Calculated properties

1. MAX-phase Ti₂GaC, Tl dopant on a Ga site (Tl(Ga)), 1 in 8: r²SCAN substitution energy 0.8 eV
2. TiCoGe(10-10) surface [P6₃mc, #186], 3.4 Å film: r²SCAN total magnetic moment per atom 0.5 Bohr magnetons per atom
3. W₂S₂SeTe [P3m1, #156], I dopant on a Te site (I(Te)) (site 2 of 2), 1 in 6: r2SCAN+rVV10 (remark: doubtful) cell spin magnetic moment 0.000 μ_B, largest on-site spin moment 0.022 μ_B
4. RhTeBr, 2D sheet: PBEsol EA 5.2 eV
5. hexagonal FeGe [P6/mmm, #191]: PBEsol DOS within ~0.4 eV of E_F 0.879 states/eV per atom, electron spin polarization in an energy window around E_F -55.28 %, largest on-site spin moment 1.333 μ_B [observed: ordered moment 1.7 μB (hexagonal, for Fe, neutron diffraction)]
6. Sr₂CaAu(010) surface [Pnma, #62], 15.5 Å film: HSE06 calculated band gap 0.0 eV
7. MgCd3STe3 [R3m], (11-20) surface, 6.7 Å film: r²SCAN EA 3.6 eV
8. MgLa₂MnC [P4/mmm, #123], Ge dopant on a C site (Ge(C)), 1 in 6: MACE-MPA-0 (machine-learned potential) substitution energy 0.7 eV
9. VTiCN [R3m, #160], neutral N monovacancy (v(N)) (next to 3 Ti and 3 V), 32-atom cell: r²SCAN average outward movement of the atoms coordinating the defect site 0.062 Å, maximum change in position of a host atom 0.093 Å
10. NbSiC₂ [Pmn2₁, #31]: PBEsol elastic Debye temperature θ_D 504.5 K
11. V₁₅Ru [Pm-3m, #221], neutral vanadium monovacancy (v(V)) (site 1 of 4), 32-atom cell: PBEsol DOS within ~0.4 eV of E_F 1.366 states/eV per atom
12. CaCuSi₂ [Cmcm, #63]: HISS atomic volume 18 A^3/atom
13. Sc2ZnAl [P4/mmm], (110) surface, 4.7 Å film: mBEEF DOS within ~0.2 eV of E_F 1.280 states/eV per atom
14. Sr₂Pt₃Zn₄In [C222, #21], Cd dopant on a Zn site (Cd(Zn)) (site 1 of 3), 1 in 12: PBEsol DOS within ~0.4 eV of E_F 0.400 states/eV per atom
15. Mg₂Al₂Se₅ [P-3m1, #164], 2D sheet, 1 layer: evGW0@PBEsol calculated minimum direct energy gap 3.264 eV
16. Hf₃SSe₂Te₃ [R3, #146], 2D sheet, 1 layer: PBEsol (remark: doubtful) vacuum work function 4.8 eV